HSE06 predicts that interstitial O in a stack of amorphous SiO2 between Ru(0001) electrodes with 1.1 more O per nm² (1.1 Å from the electrode's outer plane at interface 2, 10.5×10¹³ per cm²) (remark: one site in one model; its own relaxation would lower it; run without spin; not checked against measurements) has a formation energy with EF at the electrode Fermi level, relative to O2 molecules of -2.87 eV.

HSE06 predicts that interstitial O in a stack of monoclinic HfO2(010) between Mo(110) electrodes with 5.6 more O per nm² (9.4×10¹³ defects/cm² in monoclinic HfO2, 10.1 Å from the electrode's outermost atomic layer at interface 1) (remark: one site in one model; the defect moves or rebonds away from this site; includes a wider rearrangement of the stack; a lone defect's would differ; only one void was searched; not checked against measurements) has a formation energy with EF at the electrode Fermi level, relative to O2 molecules of -1.32 eV.

PBEsol gives an N vacancy in a stack of orthorhombic Hf0.5Zr0.5O2 between TiN(111) electrodes with 5.6 more O per nm² (electrode site coordinated to 6 Ti, 3.5 Å in from interface 1, density per area 6.3×10¹³ cm⁻²) (remark: one site in one model; not checked against measurements) a formation energy with EF at the electrode Fermi level, relative to N2 molecules of 2.80 eV.

LAK predicts that F_N in the TiN(001)–m-HfO2(010)–TiN(001) capacitor stack with 3.7 surplus O per nm² (outermost electrode layer at interface 1, site coordinated by 5 Ti, 9.4×10¹³ cm⁻²) (remark: one site in one model; not checked against measurements) has a defect formation energy, EF set by the metal electrode, μ from the total energies of the F2 and N2 molecules of -2.05 eV.